Al-site Ni at a CsCl-type NiAl asymmetrical GB (Σ75, (3 -4 0)/(2 -11 10), 52.2°), lowest-energy of the configurations sampled, 3.25 antisite atoms nm⁻²
functional: DFT (r2SCAN)
remark: not checked against measurements; may depend on the cell's size
segregation energy from a substitutional site in bulk NiAl (negative if bound) (mean per antisite atom): -0.69 eV

S on the Ni site at the coincidence interface between NiAl(110) and O-terminated α-quartz SiO2(0001), interfacial solute density of one atom per 1.74 nm², 15:8 surface cells in coincidence at 30°, SiO2 side strained by 2.9% and 0.8%
functional: RPBE
remark: not checked against measurements; an idealized interface, with no sites tried inside the SiO2; the partner has distorted; the solute relaxes over 1 Å off that site
segregation energy from a substitutional site in bulk NiAl (negative if bound) (most stable site): -3.36 eV

Cl substituting for Ni at the metastable form of the coincidence interface of NiAl(110) with N-terminated wurtzite AlN(000-1), interfacial solute density of one atom per 0.93 nm², 8:11 surface cells in coincidence at 12.4°, AlN side strained by 3.7% and -2.7%
functional: RPBE
remark: not checked against measurements; an idealized interface, with no sites tried inside the AlN; the clean interface may be only metastable; the solute relaxes over 1 Å off that site
segregation energy from a substitutional site in bulk NiAl (negative if bound) (most stable site): -2.97 eV

Cl substituting for Ni at the coincidence interface of NiAl(110) with Si-terminated 3C-SiC(111), one solute atom per 1.16 nm², matched at 10:14 surface cells, rotated by 10.9°, SiC strained by 1.4% and -0.6%
functional: DFT-PBEsol
remark: not checked against measurements; an idealized interface, with no sites tried inside the SiC
segregation energy from a substitutional site in bulk NiAl (negative if bound) (most stable site): -2.24 eV